Q: What does PBEsol give for Pd₃Fe₈Mn [Pmmm]?
A: The longitudinal speed of sound in a polycrystal is 5.544 km/s, the transverse speed of sound in a polycrystal is 2.720 km/s and the elastic Debye temperature is 391.7 K.

Task: estimate the PBEsol result for MoYN₃ [Ama2].
Answer: volume 14.3 Å³/atom

Task: estimate the PBEsol result for Al₈Ga₂P₄Sb₅As [C2] (+1% biaxial strain in the (001) plane).
Answer: electron effective mass 0.16 m_e

Task: estimate the PBEsol result for W₃Ta₅ [P4/mmm] (-0.8% uniaxial strain along [001]).
Answer: calculated band gap 0.00 eV

Q: What does PBEsol give for Sr2Zn2SiGe [P-6m2]?
A: The density is 4.789 g/cm³, the mean distance to the nearest neighbour is 2.750 Å, the lattice constant a is 4.276 Å, the lattice constant c is 8.907 Å and the mean distance from the Sr site to its 12 nearest neighbours is 3.325 Å.

Task: estimate the BLYP result for VMoSiC3 [P3m1].
Answer: density of states within about 0.2 eV of the Fermi level 0.491 states/eV per atom

Task: estimate the LDA result for Ag₂Ta₂C [R3̄m].
Answer: density of states within about 0.2 eV of the Fermi level 0.556 states/eV per atom

Task: estimate the r2SCAN result for Zn₂Be₂NaP₃ [R3m] (R3m order with 50% unlike pairs).
Answer: median energy of the optical transitions 4.752 eV and energy relative to the R-3m order with 67% unlike pairs -15.85 meV/atom

Task: estimate the TM result for AlMo₃ [Fm3̄m].
Answer: density of states within about 0.2 eV of the Fermi level 0.835 states/eV per atom and mean Fermi velocity 4.444 10⁵ m/s

Task: estimate the MACE-MPA-0 (machine-learned potential) result for Ba2Mg2SiGe [Pmc21].
Answer: formation energy -0.42 eV/atom

Task: estimate the HSE06 result for NbHf₂Ge₂ [P4/mbm].
Answer: volume 18.0 Å³/atom

Task: estimate the r2SCAN result for AlNiPdTi [P6̄m2] (+1% biaxial strain in the (10-10) plane).
Answer: lattice constant c 8.055 Å, density 6.813 g/cm³, mean distance to the nearest neighbour 2.501 Å, shortest distance from Ti to its first shell of neighbours 2.656 Å, longest distance from Ti to its first shell of neighbours 2.989 Å and strain normal to the (10-10) plane -0.885 %

Q: What does r2SCAN give for Sc₂BC₂ [I4/mmm] (+1.5% biaxial strain in the (001) plane)?
A: The calculated band gap is 0.00 eV.

Q: What does OFR2 give for AuCl₃ (gold(III) chloride) [P2₁/c] (+3% shear strain between [001] and [010])?
A: The median energy of the optical transitions is 4.153 eV.

Q: What does PBEsol+D3 give for Ga₂Se₃S₂ [Cm]?
A: The electron effective mass is 0.28 m_e.

Q: What does PBEsol give for MgScCuZn [P-43m]?
A: The density of states within about 0.4 eV of the Fermi level is 0.559 states/eV per atom.

Q: What does PBEsol give for Ga3AlPAs3 [P3m1] (-1% biaxial strain in the (10-10) plane)?
A: The volume is 21.8 Å³/atom.

Task: estimate the r2SCAN result for MnIr₅V₂ [Amm2] (on the lattice of Ta2Ir5Mn) (remark: doubtful).
Answer: magnetic moment 0.34 μB/atom

Q: What does WC give for BiSn₂Cu₆Sb [P6̄m2] (remark: doubtful: the k-mesh, or the interpolation on it, may be too coarse)?
A: The density of states within about 0.2 eV of the Fermi level is 0.328 states/eV per atom.

Task: estimate the MACE-MPA-0 (machine-learned potential) result for PbPt₂Si₂ [P6₃/mmc].
Answer: shear modulus (Hill average) 26.41 GPa, Young's modulus (Hill average) 73.16 GPa, elastic constant C11 123.8 GPa, elastic constant C12 92.02 GPa, elastic constant C13 91.95 GPa and elastic constant C33 166.8 GPa

Task: estimate the HSE06 result for Sn₃Y [P4/mmm] (on the lattice of NpSn3).
Answer: calculated band gap 0.00 eV

Task: estimate the mBEEF result for AuLiH₂ [R3̄m].
Answer: hole mass (harmonic mean over directions) 0.126 m_e

Q: What does MS0 give for Ag₆AsPTe₈ [Pm] (remark: doubtful: it includes the strain energy of another functional's geometry)?
A: The formation energy is 0.00 eV/atom.

Q: What does MACE-MPA-0 (machine-learned potential) give for ScCoSiC [Pmc21]?
A: The volume is 13.3 Å³/atom.

Q: What does HSE06 give for Au₂RuFeO₈ [I4̄]?
A: The largest spin moment on one atom is 1.984 μB.

Q: What does PBEsol give for α-nickel molybdate (+0.8% biaxial strain in the (100) plane)?
A: The volume is 12.0 Å³/atom.

Q: What does PBEsol give for InSc₆AlN₈ [C2/m]?
A: The volume is 11.1 Å³/atom.

Task: estimate the r2SCAN result for C14H8Se2 [P21/c] (on the lattice of C14H8S2).
Answer: electron effective mass 1.93 m_e

Task: estimate the GFN1-xTB (tight binding) result for Pd₆Si [P4/mmm] (at 2 GPa).
Answer: volume 15.8 Å³/atom

Task: estimate the r2SCAN+SOC result for CoPt2Cu [P4/mmm].
Answer: calculated band gap 0.00 eV

Task: estimate the LDA result for Pt2Ge [P63/mmc].
Answer: density of states within about 0.2 eV of the Fermi level 0.482 states/eV per atom

Q: What does PBEsol give for InNiY [C2/m]?
A: The lowest optical phonon at the zone centre (negative if imaginary) is 81.96 cm⁻¹.